{"formula": "dissociation of adsorbed N(CH3)3 into adsorbed CH3N(CH2)CH3 and H on Ru(0001)", "xc": "r2SCAN+rVV10//rev-vdW-DF2", "remark": "not checked against measurements", "energy of reaction with all species adsorbed separately [eV]": -0.47}
{"formula": "zinc-blende SiGe", "sg": "F-43m", "case": "B on Ge's site next to interstitial H, an ordered alloy, charge 0, C3v symmetry, local vibrational mode: the 3rd highest of 6", "xc": "HSE06 at r2SCAN's lattice", "vibrational wavenumber in the harmonic approximation using a cell with 64 sites and a single k point [cm⁻¹]": 559}
{"formula": "gas-phase abstraction Ru(EtCp)2 + H → Ru(cyclo[C(CHCH3)CHCHCHCH])(EtCp) + H2", "xc": "transition-state theory with Eckart tunneling on r2SCAN-D4//ωB97X-D3(BJ)", "remark": "not checked against measurements", "common logarithm of the high-pressure limiting rate coefficient in cm³ molecule⁻¹ s⁻¹ at 100 °C": -10.2, "common logarithm of the high-pressure limiting rate coefficient in cm³ molecule⁻¹ s⁻¹ at 200 °C": -10.2, "common logarithm of the high-pressure limiting rate coefficient in cm³ molecule⁻¹ s⁻¹ at 300 °C": -10.2, "common logarithm of the high-pressure limiting rate coefficient in cm³ molecule⁻¹ s⁻¹ at 400 °C": -10.2}
{"formula": "additional Cu atom in BPSG containing three B and two P atoms for every 14 Si atoms", "case": "0 charge state, average over supercells", "xc": "DFT-r2SCAN", "remark": "the glass is a bond-switching model", "Bader charge of copper (Cu) at the saddle point of the diffusion hop [e]": 0.36, "net spin moment at the migration saddle point [μB]": 1, "nearest-neighbor distance of Cu at the transition state of migration [Å]": 2.26, "elastic strain energy of the glass network at the migration transition state [eV]": 0.45}
{"formula": "Ta(NH2)I4/ε-TaN(10-11) (N-terminated surface)", "xc": "rev-vdW-DF2", "remark": "some starts fell apart, so it may be short-lived", "d_N–H of the adsorbed species [Å]": 1.03}
{"formula": "gas-phase dissociation ZrMe3 → ZrMe2 + CH3", "xc": "B2GP-PLYP-D3(BJ)//ωB97X-D3(BJ)", "remark": "not checked against measurements; a ground state's spin is unsure", "bond strength (BDE, 0 K) [eV]": 3.16}
{"formula": "gaseous RhO2⁻", "case": "singlet, anion of: rhodium dioxide", "xc": "ωB97X-D3(BJ)", "zero-point vibrational energy (ZPVE) [eV]": 0.129}
{"formula": "silyl-transfer reaction TaBr5 + SiHCl3 → Ta(SiCl3)Br4 + HBr in the gas phase", "xc": "r2SCAN-D4//ωB97X-D3(BJ)", "remark": "not checked against measurements", "Δ‡H at 298 K (singlet PES, referenced to separated reactants) [kJ mol⁻¹]": 133.6}
{"formula": "gas-phase dissociative ionization e⁻ + SiH(NHtBu)2 → SiH(NHtBu)⁺ + NHtBu + 2 e⁻", "xc": "PBE0-D3(BJ)//ωB97X-D3(BJ)", "remark": "not checked against measurements", "thermochemical threshold Eth(0 K) [eV]": 10.30}
{"formula": "amorphous SiO2 with 4.1 OH per nm²", "case": "band of the Si-O stretch of OH bonded to Si (mixed with the motion of the slab's own bonds; bend of OH bonded to Si; the higher in wavenumber of 2 such; 2 modes per cell) at the reacting site before the step O-H* + O-SiMe2(NMe2)* → (O)2SiMe2* + HNMe2 (earlier: SiMe2(NMe2)2 binds at O-H and loses NMe2 as HNMe2), 1.5 nm² cell", "xc": "DFT-PBEsol", "remark": "such values missed their lab check in r2SCAN+rVV10; one small patch, and a learned potential made the glass", "intensity-weighted mean harmonic frequency [cm⁻¹]": 984}
{"formula": "hydrogenated amorphous silicon, with 10% H (modelled as H12Si108)", "case": "reaction Si-Si + HF → Si-F + H-Si of one molecule with one Si-Si bond, at one 2.43 Å bond picked for a low product, with the attacked Si bonded to 4 Si, and the leaving Si to 4 Si at angles of 62°, 91° and 119° to the bond, at the transition state", "xc": "r2SCAN+rVV10", "remark": "a learned potential made the glass; other bonds change too; the highest of 2 saddles", "attacked-Si Bader charge [e]": 0.03, "q_Bader(leaving Si) [e]": -0.16, "QTAIM charge of the molecule's F atom [e]": -0.78, "q_Bader(transferred H) [e]": 0.16}
{"formula": "the gas-phase dissociative ionization e⁻ + SnMe2(vinyl) → SnMe(vinyl) + CH3⁺ + 2 e⁻", "xc": "ωB97M-V//ωB97X-D3(BJ)", "remark": "not checked against measurements", "thermochemical threshold Eth(0 K) [eV]": 11.33}
{"formula": "gaseous ScH2(OH)⁻", "case": "doublet, anion of: dihydrido(hydroxo)scandium", "xc": "ωB97X-D3(BJ)", "zero-point vibrational energy (ZPVE) [eV]": 0.535, "lowest harmonic frequency [cm⁻¹]": 139, "highest harmonic vibrational frequency [cm⁻¹]": 3982}
{"formula": "bare W(110)", "case": "reaction Hf(MeCp)2Me(OMe) → Hf(MeCp)2(OMe)* + Me* (Hf(MeCp)2Me(OMe) = methoxo(methyl)bis(methylcyclopentadienyl)hafnium) at a full inhibitor layer of (dimethylamino)trimethylsilane (bound by SiMe3(NMe2) → SiC5H14N* + ½ H2; 2.0 per nm²), less one molecule per cell,, 1.48 nm² cell, gas at 10 Pa", "xc": "transition-state theory on optB88-vdW//r2SCAN+rVV10", "remark": "not checked against measurements; from a constrained structure, not a true saddle; the product can fall back, so it assumes a further step that takes 1 s; with estimated vibrations", "log10 of the site-normalised net rate (s⁻¹) at 150 °C, parallel reactions not considered": -0.1, "log10 of the site-normalised net rate (s⁻¹) at 250 °C, parallel reactions not considered": -0.9, "log10 of the site-normalised net rate (s⁻¹) at 350 °C, parallel reactions not considered": -3.5}
{"formula": "Pd", "sg": "Fm-3m, cubic", "case": "vacancy-trapped hydrogen, H coordinated by 3 Pd", "xc": "r2SCAN+rVV10 on rescaled r2SCAN geometries", "remark": "run without spin, though r2SCAN would give the crystal moments", "vacancy trapping energy of interstitial hydrogen neglecting zero-point energy (positive when trapping is favorable) [eV]": 0.26, "zero-point-corrected vacancy binding energy E_bind of interstitial H (ZPE from r2SCAN, positive when binding is favorable) [eV]": 0.14}
{"formula": "Si", "sg": "P6_3/mmc, hexagonal", "case": "Zr_Si at the (0001) I3 (T2) stacking fault, q = 0", "xc": "r2SCAN (VASP)", "remark": "not checked against measurements", "E_seg at the site nearest the fault plane, negative for binding [eV]": 0.527, "E_seg at the most stable site near the fault, negative for binding [eV]": -0.017, "change in fault energy per 1% of sites, estimated for a dilute random solid solution [mJ/m²]": 24.5}